Simulation summary

ωB97M-V//ωB97X-D3(BJ) run on gas-phase abstraction Cu(P(CH3)3)(acac) + NH2 → Cu(CH3C(O)CHC(CH2)O)(P(CH3)3) + NH3, acac: acetylacetonate (remark: this method missed its lab check on activation energies) finished: enthalpy barrier at 298 K with respect to the free reactants on the doublet potential energy surface = 27.2 kJ mol⁻¹
optB88-vdW//rev-vdW-DF2 run on CH3OH* → CH2OH* + H* on Ir(211) at a MeCp precoverage of 1.6 nm⁻², 1.82 nm² surface supercell (remark: the same calculation in rev-vdW-DF2 missed its lab check on clean surfaces' barriers) finished: forward activation barrier from the adsorbed reactant = 0.69 eV, E_a,rev (from separately adsorbed products) = 1.26 eV
r²SCAN+rVV10//rev-vdW-DF2 run on reaction ScI3* + SiH3* → ScI2* + SiH3I* on Sc/Si-terminated ScSi(010) (axes c < a < b) (remark: the same calculation in rev-vdW-DF2 missed its lab check; the barrier may be too low, as DFT didn't follow the whole path; the path's real top is probably higher; only an estimate, as no saddle converged; the top lies below the separated reactants or products) finished: barrier height from the separately adsorbed reactants = 1.16 eV
HSE run on monoclinic hafnium dioxide, nearest-neighbor C_O–La_Hf pair, lowest-energy configuration for each charge state (remark: the supercell may bias an open shell's anisotropy; not checked against measurements) finished: minimum principal component of the elastic dipole tensor for q = 0 (positive = expansive) = 17.7 eV, intermediate eigenvalue of the elastic dipole tensor in charge state 0 (positive for lattice expansion) = 24.7 eV, largest eigenvalue of the defect force-dipole tensor at charge 0 (positive when the defect expands the lattice) = 33.0 eV
DD-PBE0 on r²SCAN geometries run on Ru atom dissolved interstitially in amorphous HfO2, energetically preferred site of each cell, arithmetic mean over cells (remark: not checked against measurements; a learned potential made the glass) finished: (0/2+) CTL above the VBM = 3.54 eV
HSE run on nitrided SiO2 on (001) silicon, Si atom (bonded to 1 O at 1.64 Å, 1 N at 1.74 Å and 2 Si at 2.34 to 2.36 Å; bonded to the added O; 1.2 Å into the Si from the interface) at a regular Si-Si bond with added O (charge 0; 1.1 Å into the Si from the interface) in a stack (remark: one small model of the interface) finished: IAO partial charge on Si in the ground state = 0.94 e
rev-vdW-DF2 run on reaction Ti(CH3)2Cp2* → Ti(CH2)(CH3)Cp2* + H* on Si-terminated C54-TiSi2(111) precovered with 13.2 H per nm², 1.82 nm² surface supercell (remark: this method missed its lab check on clean surfaces' barriers; the surface itself rearranges; the layer rearranges into a lower form than its reference; the layer has a lower arrangement that the search missed; the barrier may be too high, as the path starts above the reactants' lowest state; counts from the reactant's rearranged layer; the top may be too high, as its layer is in a higher form than the reactant's; the search may have missed a lower arrangement of the layer; may include a further rebuilding of the surface; only an estimate, as no saddle converged) finished: forward activation barrier from the adsorbed reactant = 2.08 eV
GGA-PBEsol run on In_6 on clean β-Mo2N(001), most stable structure located, not reacted with the substrate (remark: the same calculation in r2SCAN+rVV10 missed its lab check; a larger cell may hold a lower, longer shape) finished: E_b/n relative to isolated adatoms (positive = attractive) = 0.08 eV, energy cost of splitting off one atom as an isolated adatom = -0.04 eV, average binding energy per atom of the supported cluster, free-atom reference (positive = bound) = 3.29 eV, energy to split into supported clusters of 4 and 2 atoms = 0.23 eV, energy to split into supported clusters of 3 and 3 atoms = 0.07 eV
PBEsol ΔSCF on r²SCAN+rVV10 geometries run on bare InAs(110), surface In atom (bonded to 3 As, and to C of the adsorbate; 0.1 Å below the adsorbate-free surface's top heavy atom) beside the adsorbed product of the step ZnEt2 → ZnEt* + Et*, coverage 0.64 per nm² (remark: its lab check passed, but had no case like this; the product may have lower forms) finished: In 3d5/2 BE shift from the substrate signal = -0.22 eV
HSE run on α-gallium mononitride, nearest-neighbor Mn_Ga–Va_N pair, charge +2, spin 3/2, about Cs symmetry, nucleus: N with 1 Mn at 1.91 Å and 3 Ga at 1.98 to 1.99 Å, 1.91 Å from the atom with the most spin (remark: may be spin-contaminated) finished: ¹⁴N A-tensor eigenvalue of smallest magnitude = -2.60 MHz, ¹⁴N A-tensor eigenvalue of intermediate magnitude = -3.11 MHz, principal ¹⁴N hyperfine coupling constant of largest magnitude = -9.94 MHz, core-polarization contribution to the ¹⁴N isotropic hyperfine coupling constant = 1.85 MHz
HSE06 on r²SCAN geometries run on a-Ga-Zn-O (cation ratio Ga:Zn = 1:5), O atom (bonded to 4 Zn at 1.87 to 2.02 Å) (the higher in coupling of 2 such), defect-free quenched configuration #6 (remark: such values missed their lab check; a learned potential made the glass) finished: oxygen-17 quadrupolar coupling C_Q = 2.59 MHz
r²SCAN+rVV10 on rev-vdW-DF2 geometries run on clean rutile SnO2(110) slab, ordered monolayer of the carboxylic acid C7H5F9O2 (R-COOH → RCOO* + H*, R = 1H,1H,2H,2H-perfluorohexyl, H* on a surface anion), 2-molecule cell, 1.86 molecules/nm² (remark: not checked against measurements; sensitive to the slab's thickness) finished: monolayer formation energy per molecule from the uncoated substrate and the vapor (negative values favorable) = -3.53 eV
HISS + transition-state theory with r²SCAN prefactors run on interstitial hydrogen in amorphous indium titanium oxide (In:Ti = 5:1), independent structural model 3 with 155 atoms (remark: a learned potential made the glass; the activation energy is too high, to judge by measurements on In-Ga-Zn oxides) finished: log10 D (cm²/s) at 100 °C, q = +1 = -20.2, log10 D (cm²/s) at 200 °C, q = +1 = -16.3, log10 D (cm²/s) at 300 °C, q = +1 = -13.8, log10 D (cm²/s) at 400 °C, q = +1 = -12.0
HSE06 on r²SCAN geometries run on amorphous mixed oxide of indium, gallium and zinc in the atomic proportions 2:3:1, O atom (bonded to 3 In; to 3 In and 1 Zn without the defect; 2.85 Å from the defect) at an O vacancy (charge +2; the missing O was bonded to 2 In, 1 Ga and 1 Zn; nearest metals In at 2.3 Å, In at 2.6 Å, Zn at 2.7 Å, Ga at 2.7 Å and In at 3.4 Å) (remark: such values missed their lab check; a learned potential made the glass) finished: oxygen-17 quadrupolar coupling C_Q = 4.70 MHz
HSE06 ΔSCF run on amorphous HfO2 on an amorphous SiO2 substrate, Si atom (bonded to 4 O at 1.61 to 1.67 Å; 2.6 Å from the defect's centre; 0.2 Å into the amorphous HfO2 from the interface) at interstitial H (charge +1; 0.9 Å into the amorphous SiO2 from the interface) in a stack (remark: atoms' shifts narrowly missed their lab check; one small model of the interface; the frozen core made Si's shifts 12% too large in test molecules) finished: XPS binding-energy shift of Si 2p from the same atom's defect-free value = 0.39 eV
HISS run on MgO [Fm-3m], Pt on Mg's site, net spin 1 μB at charge -1 and 0 μB at charge -2 (remark: such values missed their lab check) finished: vertical photoionisation energy for electron release from charge state -2 = 4.03 eV, vertical photoluminescence energy for hole capture at charge -2 = 3.78 eV
HSE06 on r²SCAN geometries run on a-Ga-Zn-O (cation ratio Ga:Zn = 5:1), Ga atom (bonded to 4 O; 3.67 Å from the defect) at an O vacancy (charge 0; the missing O was bonded to 3 Ga; nearest metals Ga at 1.5 Å, Ga at 1.6 Å, Ga at 2.1 Å, Ga at 3.6 Å and Ga at 3.7 Å) (remark: such values missed their lab check; a learned potential made the glass) finished: NQCC C_Q for Ga-71 = 25.7 MHz
RPBE on r²SCAN geometries run on ScAl [Pm-3m], neutral Sc vacancy, rich limits set by the pure elements or spontaneous vacancies, ignoring other compounds (remark: not checked against measurements) finished: Sc-rich formation energy = 1.04 eV, Al-rich formation energy = 0.17 eV
B3LYP-D4/C-PCM run on wet-etch step in which OH⁻ breaks the Ge-Ge bond of Ge(OH)-Ge at a corner of a ten-atom germanium cluster terminated by H (cluster model of the (111) Ge face), in aqueous solution, direct reaction in 1 M etchant without forming an adduct, 3 extra explicit solvent waters (remark: this method missed its lab check; ωB97M-V's barriers for Ge and SiGe are far above those from measured etch rates) finished: rise in G at 25 °C evaluated between the same two points as the ωB97M-V barrier = 98.5 kJ mol⁻¹
r²SCAN run on interstitial oxygen near the interface between amorphous HfO2 and the underlying amorphous In3GaZn2O8, 4.3 Å into the amorphous In3GaZn2O8 from interface 2, bonded to 2 In + 2 Zn at charge +2, bonded to 3 In + 1 Zn at charge -2, Fermi level at the VBM of amorphous In3GaZn2O8, against O2 molecules (remark: one site in one model; the defect moves or rebonds away from this site; its depth differs with its charge; not checked against measurements) finished: formation energy of the defect with charge q = +2 = 0.47 eV
RPBE//rev-vdW-DF2 run on SiH2Cl2* dissociation to SiHCl2* and H* on the Ni/Si-terminated NiSi(111) surface at a preadsorbed Cl coverage of 6.9 nm⁻², 1.16 nm² surface supercell (remark: not checked against measurements; the layer rearranges into a higher form than its reference, and a lower one may exist) finished: reaction energy at infinite separation of the adsorbed species = 0.97 eV
r²SCAN+rVV10 run on Y2O3 glass, reaction Y-O + H2 → Y-H + H-O of one molecule with one Y-O bond, single reaction site picked for a low TS: breaking bond 2.29 Å, first shell of attacked Y 6 O, first shell of leaving O 3 Y, angles to the bond at leaving atom 104° and 151° (remark: a learned potential made the glass; the attacked bond doesn't fully break) finished: calculated gamma-point energy gap of the simulation cell at the TS geometry = 4.20 eV, calculated E_g (supercell, Γ, product state) = 4.02 eV
r²SCAN+rVV10 run on clean Si(001)-(2×1) surface, band of the antisymmetric Ge-Si stretch of Si bonded to two Cl and two Ge (mixed with the skeletal bend at Si bonded to two Cl and two Ge; one mode per cell) at the reacting site after the step SiCl2(g) → SiCl2* (at neighbouring atoms of two dimers in one row (bare Ge and bare Ge)), 2.4 nm² supercell (remark: the product may have lower forms) finished: harmonic frequency = 329 cm^-1
r²SCAN-D4//ωB97X-D3(BJ) run on the gas-phase dissociation PMe2(OiPr) → PMe(OiPr) + CH3 (remark: not checked against measurements) finished: bond dissociation energy at 0 K = 2.73 eV
r²SCAN+rVV10 run on (111) facet of CdF2, ligand transfer F* + BCl3 → Cl* + BFCl2, which hands Cl to a top Cd atom (originally bonded to 7 F), surface unit cell of 1.50 nm² (remark: not checked against measurements) finished: energy of the most stable bound configuration located relative to reactants at infinite separation = -2.96 eV, reaction energy from the most stable bound state found to the separated products = 1.59 eV
LDA + Kubo-Greenwood on PBEsol geometries run on copper dialuminide [No. 140], random substitution of copper by nickel, c = 24.8/100 per lattice site, or 74% relative to Cu sites only, static ions, directional average (remark: the extrapolation to zero broadening is over 20% unsure) finished: electrical resistivity in the T → 0 limit = 4.5 uOhm cm, ratio of residual resistivity ρ_0 to defect content = 0.18 μΩ cm per % of sites
RPBE run on SiO2 on Si0.75Ge0.25(110) strained to Si, Si dangling bond (backed by three Si, a centre of the Pb family) near the interface, 0.7 Å into the Si0.75Ge0.25 from interface 2, total charge 0, reaction: Si• + H2O → Si-OH + H (remark: one path at one site in one model; the bonds that change differ from those named; the released atom ends up bonded, not free; the products have a lower arrangement; not checked against measurements) finished: energy of the final state with respect to the neutral dangling bond plus free H2O = 1.13 eV
ωB97X-D3(BJ) run on gas-phase reaction MoCp2 + Si(OH)2(OSiH3)2 → MoH(OSi(OH)(OSiH3)2)Cp2, second reactant: a molecular model of a geminal silanol; surface modeled: silica finished: Mo partial charge in the first reactant (Hirshfeld scheme) = 0.36 e, bond distance d(H–O) (reactant 2, reacting bond) = 0.96 angstrom, Mayer bond order of the reacting H-O bond in the second reactant = 0.93
PBEsol ΔSCF on r²SCAN+rVV10 geometries run on GaAs(110) (clean surface), C atom (in CH3O; bonded to 3 H and O) of the adsorbed product of the step MeOH → OMe* + H* (MeOH dissociates at a bond to H), areal coverage of 0.74 per square nanometer (remark: its lab check passed, but had no case like this; the product may have lower forms) finished: C 1s BE (vs. E_vac of the adsorbate-free surface, one-point calibration to experiment) = 290.37 eV
GGA-PBEsol run on wurtzite AlN with Si on 2.08% of the cation sites and C on 2.08% of the anion sites, stress-free, one quasi-random Al47SiCN47 cell, uniform polarization reversal through the layered hexagonal structure (remark: not checked against measurements) finished: polarization reversal barrier = 203.0 meV per formula unit, ΔE between final and initial polarization states, E_final − E_initial, with dopants kept on their original sites = 0.0 meV per formula unit, spontaneous polarization P_s (half the switched charge along c) = 134.7 μC/cm2
GGA-PBEsol run on Zn/Hf co-substituted wurtzite Al0.75Sc0.25N with cation-site fractions of 8.33% Zn and 8.33% Hf, zero external stress, single Al28Sc12Hf4Zn4N48 SQS cell, concerted ferroelectric switching via layered hexagonal geometry (remark: the same calculation in r2SCAN+rVV10 missed its lab check; real films switch at far lower fields) finished: intrinsic switching field from the maximum slope of the energy path, forward = 8.0 MV/cm, intrinsic switching field from the maximum slope of the energy path, backward = 7.6 MV/cm
optB86b-vdW on r²SCAN geometries run on platinum dialuminide [No. 225], vacancy-mediated migration of niobium, substituting for Al, as a complex with a vacant Al site (remark: not checked against measurements; activation energies built on it missed their lab check) finished: barrier to long-range 3D migration = 1.15 eV, energy of the highest solute–vacancy exchange transition state above the lowest-energy solute–vacancy pair = 1.15 eV